Calculated properties

Compound & Space group & System & Method & Remark & Result \\
\hline
NbV$_{2}$Pd$_{3}$ & P4/mmm & - & HSE06 hybrid DFT & doubtful: it includes the strain energy of another functional's geometry & formation energy -0.25 eV per atom \\
Mg$_{2}$Cd$_{2}$SeS$_{3}$ & P1 & - & OFR2 & - & formation energy -1.02 eV per atom \\
Sc2AlSi2 & Immm & - & DFT (PBEsol) & - & formation energy -0.76 eV per atom \\
Al$_{2}$Se$_{5}$ & I4/m & (001)-plane biaxial strain: -1% & HSE06 hybrid DFT & - & theoretical smallest direct gap 2.572 eV \\
CuY$_{3}$N$_{2}$S$_{2}$ & P$\bar{4}$m2 & - & r2SCAN meta-GGA & - & volume 20.4 Å³ per atom \\
AlB2PAs2 & Imm2 & +2.4% uniaxial strain along [010] & DFT (PBEsol) & - & lowest optical phonon at the zone centre (negative if imaginary) 141.4 cm⁻¹; mean lattice thermal conductivity at 300 K 91.28 W/(m K); mean lattice thermal conductivity at 300 K with a single isotope of each element 92.14 W/(m K) \\
SnHfSi$_{2}$O$_{8}$ & P2/m & - & DFT (PBEsol) & - & static dielectric constant 17.8 \\
Ca6PtAg & Amm2 & - & DFT-LDA & - & density of states within about 0.2 eV of the Fermi level 0.786 states/eV per atom \\